DFT results

NbNi₆Cd in P4/mmm, No. 123 by PET-OMat-S (machine-learned potential) -> bulk elastic modulus 174 GPa
AuCuSn in I4/mmm by DFT (PBEsol) -> bulk elastic modulus 109 GPa
ZrVBr6 in P-31m by HSE06+D3(BJ) -> bulk elastic modulus 16 GPa
NaCdI₃ in C2/m, No. 12 by SevenNet-0+D3(BJ) (machine-learned potential) -> bulk elastic modulus 17 GPa
BaAg₂GaGe in I4mm, No. 107 by hybrid DFT (HSE06) -> bulk elastic modulus 54 GPa
LiKMoO₄ in I4̄, No. 82 by DFT (PBEsol) -> bulk elastic modulus 25 GPa
Mg₄Bi₆O₁₃ in Amm2, No. 38 by DFT (PBEsol) -> bulk elastic modulus 70 GPa
Hf3WN4 in Cmmm by DFT (PBEsol) -> bulk elastic modulus 306 GPa
V₂WIn in P4/mmm, No. 123 by DFT (PBEsol) -> bulk elastic modulus 173 GPa
NaAlSeS in C2, No. 5 by PET-OMat-S (machine-learned potential) -> bulk elastic modulus 17 GPa
Zn₂AlBiO₆ in R3, No. 146 by MACE-MPA-0 (machine-learned potential) -> bulk elastic modulus 147 GPa
Ta₅MoN₆ in P6̄2m, No. 189 by DFT (PBEsol) -> bulk elastic modulus 364 GPa
Hf₄N₄SO in Cmmm, No. 65 by SevenNet-l3i5 (machine-learned potential) -> bulk elastic modulus 124 GPa
SrAuCuGe2 in I-4m2 by DFT (r2SCAN) -> bulk elastic modulus 80 GPa
WPt₅ in R32, No. 155 by EAM (force field) -> bulk elastic modulus 229 GPa
NbWMo₂ in P4/mmm, No. 123 by DFT (PBEsol) -> bulk elastic modulus 268 GPa